hexagonal niobium diboride, ε_biax = +2.4% in the (0001) plane
functional: r2SCAN meta-GGA
V/N: 9.5 A^3/atom

TlMnVF7 (Cmcm)
functional: PBE+U
V/N: 14.5 A^3/atom

HfTiO4 (Pc), +3.6% uniaxial strain along [010]
functional: HSE06 hybrid DFT
computed band gap E_g: 4.36 eV
measured: HfTiO4 (orthorhombic, Pbcn): optical gap 3.42 eV (film, annealed, indirect allowed transition, XPS Hf:Ti 0.38:0.62, optical absorption)

ordered In₀.₂₅Ga₀.₇₅N (Pm), [010] axis strained uniaxially by +2%
functional: SCAN
V/N: 12.5 A^3/atom

Ta2SiC (P4/mmm)
functional: PET-OMAD-S (machine-learned potential)
min. optical phonon freq. at Γ (imag. as negative): -109.7 cm^-1

TaZrSi₂ (P2₁/m), [001] axis strained uniaxially by -0.8%
functional: DFT (PBE)
D(E) averaged from about 0.2 eV below to about 0.2 eV above E_F: 0.457 states/eV per atom
E(ε) − E(0): 0.559 meV/atom
uniaxial stress (tension positive): -1.450 GPa

ordered Si₀.₅Ge₀.₅ (P3m1)
functional: optB88-vdW
G_H: 54.76 GPa
Hill-averaged Young's modulus: 130.7 GPa
C11: 150.9 GPa
C12: 38.11 GPa
C13: 23.57 GPa

GeHfO₄ (Cmmm)
functional: SevenNet-l3i5+D3(BJ) (machine-learned potential)
G_H: 109.7 GPa
Hill-averaged Young's modulus: 282.0 GPa
ν_H: 0.286
isotropic aggregate V_P: 6.812 km/s
transverse acoustic velocity v_T in polycrystalline form: 3.731 km/s
θ_D from elastic constants: 555.7 K

tin disulfide, ultrathin sheet
functional: DFT (PBEsol)
IP: 6.73 eV

NiAs-type chromium monotelluride (P6₃/mmc)
functional: DFT (PBE)
remark: not the ground state
total magnetic moment per atom: 0.00 μB/atom
measured: saturation moment per atom 1.15 μB (NiAs type)

M'-type lutetium tantalate, [010] axis strained uniaxially by +0.5%
functional: AM05
electron band mass: 1.95 m_e

aluminum chloride (C2/m), ε_biax = +2.4% in the (001) plane
functional: HSE06@PBE
computed band gap E_g: 6.51 eV

CuPtV₂Sc₂ (P4/mmm)
functional: DFT (PBEsol)
mass density: 7.846 g/cm3
avg. NN distance r_NN: 2.709 Å
cell parameter a: 3.056 Å
lattice parameter c: 10.21 Å
Pt-site bond length averaged over the 8 nearest neighbours: 2.633 Å

ordered AuBr₀.₅I₀.₅ (Amm2), ε_biax = -2% in the (010) plane
functional: PBE+D3(BJ)
cell parameter a: 3.728 Å
b lattice parameter: 7.033 Å
lattice parameter c: 8.252 Å
mass density: 9.221 g/cm3
avg. NN distance r_NN: 2.596 Å
distance from iodine to the closest atom in its first coordination shell: 2.656 Å

GeSi5 (C2/m), +1% uniaxial strain along [010]
functional: PET-OMAD-S (machine-learned potential)
V/N: 20.5 A^3/atom

Mn₂AsPS₆, ultrathin sheet, ε_biax = +1.5% in plane
functional: HSE06 hybrid DFT
total magnetic moment per atom: 0.80 μB/atom

ordered Zr₀.₅Ti₀.₅Si (Pmn2₁), ε_biax = -0.5% in the (001) plane
functional: DFT (PBE)
V/N: 16.2 A^3/atom

Ag₄Y₃ (R3̄)
functional: r2SCAN meta-GGA
formation enthalpy: -0.31 eV per atom

HfTiSr₂O₆ (P4mm)
functional: DFT-LDA
incompressibility: 173 GPa

Al₄P₃Bi (Amm2)
functional: r2SCAN meta-GGA
V/N: 23.0 A^3/atom

W₂Ta₄HfC₇ (R3m)
functional: PET-OMat-S (machine-learned potential)
remark: without LO-TO splitting
maximum zone-center phonon frequency (no LO-TO splitting): 676 cm^-1

NbHfO₄ (P2₁/c)
functional: DFT (PBE)
Nb-site bond length averaged over the 6 nearest neighbours: 2.057 Å

In₅N₂As₃ (R3m)
functional: r2SCAN meta-GGA
computed band gap E_g: 0.00 eV

Zn₄MnS₅ (P3m1), shear strain of +4.5% between the [0001] and [11̄00] directions
functional: DFT-LDA
largest local spin magnetic moment μ_spin: 4.437 μB